Calculated properties

RPBE//rev-vdW-DF2 run on Ti(N(CH3)2)3Cp adsorbed on Si-terminated C54-TiSi2(111) precovered with 2.8 (Cp) per nm², 1.82 nm² cell (remark: the same calculation in rev-vdW-DF2 missed its lab check on clean surfaces; it binds differently on the clean surface) finished: adsorption energy relative to that on the clean surface (positive = destabilized) = 0.03 eV
r2SCAN+rVV10 run on organosilicate glass (SiCOH) with one methyl group to three Si (modelled as Si30C10O55H30), reaction Si-CH3 + H2S → Si-SH + CH4 of one molecule with one Si-CH3 bond, at one 1.83 Å bond picked as typical, with the attacked Si bonded to 3 O and 1 C, and the leaving C to 3 H and 1 Si at angles of 110°, 111° and 112° to the bond (remark: this method missed its lab check on reaction energies; the glass is a bond-switching model) finished: ΔG of reaction with the byproduct outgassed at 25 °C, 1 bar per gas = -0.50 eV, ΔG of reaction with the byproduct outgassed at 400 °C, 1 bar per gas = -0.45 eV, ΔG of reaction with the byproduct outgassed at 900 °C, 1 bar per gas = -0.36 eV
DFT (r2SCAN) run on amorphous In-Zn-O with In:Zn = 2:1, In atom (bonded to 6 O; 3.76 Å from the defect) at interstitial H (charge +1; as a hydroxyl; nearest metals Zn at 2.4 Å, Zn at 2.5 Å, In at 2.6 Å, Zn at 2.6 Å and Zn at 3.0 Å) (remark: such values missed their lab check, which had only other elements; a learned potential made the glass) finished: C_Q (e²qQ/h) of ¹¹⁵In = 55 MHz, asymmetry parameter of the nuclear quadrupole interaction = 0.66
G0W0 from r2SCAN + r2SCAN relaxation energies run on Aurivillius-phase SrBi2Ta2O9 in Cmc21, Pt_{i} defect (remark: a lower state may be missing; spin-orbit coupling matters here, and is left out; less sure for a partly filled d or f shell; the host's gap is unsure; not converged with the cell's size; not checked against measurements) finished: (4+/2+) charge transition level above the VBM = 1.28 eV
DFT (r2SCAN) run on amorphous Ga-Zn-O with Ga:Zn = 1:2, O atom (bonded to 1 Ga and 3 Zn; 3.98 Å from the defect) at interstitial H (charge -1; as a hydroxyl; nearest metals Ga at 2.3 Å, Ga at 2.5 Å, Ga at 2.5 Å, Zn at 3.0 Å and Zn at 3.5 Å) (remark: not checked against measurements; a learned potential made the glass; metals trap two of the electrons, and in HSE06 such forms are almost never as stable as charge +1; without the cell's charged background, about 0.2 eV higher per unit of positive charge; with the core hole its sign may differ) finished: initial-state O 1s core-level shift (CLS) from the mean O binding energy in the defect-free film = 0.03 eV, O 1s binding energy shift in the initial-state approximation, relative to the same atom without the defect = -0.15 eV
LAK + Boltzmann transport with a constant relaxation time run on hexagonal YMg2Cu9 in P63/mmc, r2SCAN structure (remark: the same calculation in r2SCAN missed its lab check on Hall coefficients for a constant mean free path; so anisotropic that a polycrystal's value can lie far from the mean) finished: ordinary low-field Hall coefficient RH for B ∥ a at 295 K (negative for electrons) = 2.58 ×10⁻¹⁰ m³/C, ordinary Hall resistivity per unit field ρH/B at 295 K for weak B along c (negative for electron-like conduction) = -2.47 ×10⁻¹⁰ m³/C, ordinary Hall coefficient R0 in the weak-field limit at 295 K, averaged over directions (negative for electron-like carriers) = 0.896 ×10⁻¹⁰ m³/C
DFT (r2SCAN) run on a-InGaZnO (In:Ga:Zn = 10:1:1), O atom (bonded to 4 In; 2.63 Å from the defect) at interstitial H (charge -1; as a hydroxyl; nearest metals Zn at 2.5 Å, In at 2.6 Å, In at 2.8 Å, In at 2.9 Å and In at 3.3 Å) (remark: such values missed their lab check; a learned potential made the glass; it may ionize in a larger cell; metals trap two of the electrons, and in HSE06 such forms are almost never as stable as charge +1) finished: NQCC C_Q for ¹⁷O = 2.81 MHz, asymmetry parameter of the nuclear quadrupole interaction = 0.29
hybrid DFT (HSE06) run on cubic CaF2, Cl_{i} defect (remark: the guest may have taken a host atom's site) finished: minimum Cl–F interatomic distance in charge state +3 = 1.77 Å
binary-encounter-Bethe (BEB) theory on G0W0 levels//ωB97X-D3(BJ) run on gaseous TaO(OH), name: hydroxooxotantalum (remark: not checked against measurements; spin-contaminated) finished: k_ion (Maxwellian electrons, kBT = 2 eV) = 7.5e-16 m³/s, k_ion (Maxwellian electrons, kBT = 3 eV) = 4e-15 m³/s, k_ion (Maxwellian electrons, kBT = 5 eV) = 1.8e-14 m³/s, k_ion (Maxwellian electrons, kBT = 10 eV) = 7.5e-14 m³/s
DFT (r2SCAN) run on amorphous Ga-Zn-O with Ga:Zn = 1:5, O atom (neighbours Ga at 1.82 Å (which has 3 O), Ga at 1.88 Å (4 O), Zn at 2.05 Å (4 O); 2.54 Å from the defect) at an O vacancy holding one H (charge +1; as H on metal; the missing O was bonded to 1 Ga and 3 Zn; nearest metals Ga at 1.8 Å, Zn at 2.1 Å, Zn at 2.6 Å, Zn at 2.8 Å and Ga at 3.2 Å) (remark: not checked against measurements; a learned potential made the glass; without the cell's charged background, about 0.2 eV higher per unit of positive charge; with the core hole its sign may differ) finished: initial-state O 1s core-level shift (CLS) from the mean O binding energy in the defect-free film = 0.34 eV, O 1s binding energy shift in the initial-state approximation, relative to the same atom without the defect = 0.46 eV
r2SCAN-D4//ωB97X-D3(BJ) run on gas-phase dissociative ionization e⁻ + PdMe2(PMe3) → PdMe(PMe3)⁺ + CH3 + 2 e⁻ (remark: not checked against measurements) finished: thermodynamic energy threshold E_thr at 0 K = 7.68 eV
optB88-vdW//rev-vdW-DF2 run on reaction CH3OH* → CH3* + OH* on Ir(111) precovered with 1.9 hfac per nm², 1.61 nm² cell, hfac: hexafluoroacetylacetonate (remark: the same calculation in rev-vdW-DF2 missed its lab check on clean surfaces' barriers; the layer rearranges into a higher form than its reference, and a lower one may exist) finished: reverse activation barrier from the separately adsorbed products = 1.86 eV
PBE0-D3(BJ)/SMD//B3LYP-D4 with no outer waters run on aqueous conversion of [Ce(C6H5O7)(OH)(H2O)4] (square antiprismatic, singlet, ligand bound by 1 alcohol O and 2 carboxyl O, protonated at carboxyl O) to [Ce(C6H5O7)(OH)(H2O)2] (octahedral, singlet, ligand bound by 1 alcohol O and 2 carboxyl O, protonated at carboxyl O), balanced by liquid water; ligand, in any protonation state: citrate (remark: not checked against measurements) finished: standard Gibbs free energy change at 25 °C = 1.5 kJ mol⁻¹
PBEsol ΔSCF on r2SCAN+rVV10 geometries run on α-SiO2(0001) (quartz) with 9.7 geminal Si–OH groups per nm², surface O atom (bonded to 2 Si, and to C of the adsorbate; 1.4 Å below the adsorbate-free surface's top heavy atom) beside intact adsorbed CH2, coverage 0.70 per nm² (remark: its lab check passed, but had no case like this; at best metastable, as a reacted form is lower) finished: O 1s binding energy (referenced to the vacuum level of the adsorbate-free surface, calibrated to one measured line) = 540.13 eV, O 1s CLS relative to the substrate component = 2.15 eV
HSE06-D3(BJ)//r2SCAN+rVV10 run on Si(100)-(2×1):H with one H on each dimer atom, etch step (*Si)2(*SiH)SiI + I(g) → (*Si)2SiI2 + *SiH• (I• breaking the Si-Si dimer bond), 1.18 nm² cell (remark: not checked against measurements; without the halogen atom's spin-orbit coupling) finished: reactant adsorption energy before reaction (negative means binding) = -0.61 eV
PBEsol on r2SCAN geometries run on cubic HfN in Fm-3m, Fe_{Hf} defect, rich limits set by the pure elements or spontaneous vacancies, ignoring other compounds (remark: not checked against measurements) finished: Fe impurity formation energy in the Hf-rich limit, referenced to bulk Fe = 3.15 eV, Fe impurity formation energy in the N-rich limit, referenced to bulk Fe = 1.25 eV